Computed values

formula & symmetry & case & theory & result \\
\hline
Mn$_{12}$Ge$_{5}$ & R32 & neutral Mn vacancy (9-fold site), 34-atom cell & r²SCAN+rVV10 & density of states within about 0.4 eV of the Fermi level 0.662 states/eV per atom; spin polarisation near the Fermi level -46.49 %; net spin moment of the cell 80.29 μB; largest spin moment on one atom 3.858 μB \\
La$_{8}$P$_{4}$Se$_{3}$ & C2/m & - & HSEsol & volume 29 Å³ per atom \\
Ni$_{2}$PtCo$_{4}$(11$\bar{2}$0) slab & R3m & 6.4 Å film & r2SCAN & work function 4.6 eV \\
TlNi$_{2}$Se$_{2}$(101) slab & I4/mmm & 3.7 Å film & PET-OMAD-S (machine-learned potential) & surface energy 0.5 J/m² \\